Compound; Symmetry; System; Method; Color coordinate difference a* − b*
Mn5Co6Al; Cmmm; -; DFT-r2SCAN; 3.2
tetragonal silver bismuth copper selenide (Ag2BiCuSe4); No. 82; wavelength: 633, thickness: 10; DFT-PBEsol; -9.0